Computed values

| Compound | Functional | Interface energy [J/m²] |
|---|---|---|
| La/ZnS(001) stack | DFT (r2SCAN) | -4.99 |
| Sc3Si5/SiGe(001) stack | DFT (r2SCAN) | 1.11 |
| Bi/AlAs(001) stack | DFT (r2SCAN) | 0.824 |
| Re/Ge(111) stack | DFT (r2SCAN) | 1.30 |